Within r2SCAN meta-GGA, the (001) surface of Sr3Ti2O5F4 in I4/mmm (ending in half a plane of F over Sr, from the bulk band edges) is found to have an E$_{vac}$ − E$_{CBM}$ of 5.16 eV. Within HSE06 hybrid DFT, a (01-12)-oriented surface of Al$_{8}$Ge$_{3}$Sr$_{14}$ in R-3 (2 Sr termination above Al, from the bulk band edges) is found to have an E$_{vac}$ − E$_{CBM}$ of 2.62 eV.